* Sn-decorated Σ3(112)/[1-10] STGB in fcc-Rh, 1.41 solute atoms per nm²: r2SCAN meta-GGA (remark: this method missed its lab check) solute segregation energy from its most stable site in bulk Rh to the most favourable segregation site (negative for exothermic segregation) -0.31 eV